r2SCAN+rVV10 run on BaB2S4 (space group R-3) finished: electron density of states mass = 4.8 m_e, effective density of conduction states at 300 K = 2.6e+20 per cm³, distance to the next conduction band = 0.00 eV, hole mass = 2.0 m_e, hole density of states mass = 6.1 m_e, effective density of valence states at 300 K = 3.8e+20 per cm³
r2SCAN with spin–orbit coupling run on iridarsenite (iridium diarsenide) finished: valence spin splitting = 0.00 meV, valence spin splitting coefficient α = 0.00 eV Å, conduction spin splitting = 0.00 meV, conduction spin splitting coefficient α = 0.00 eV Å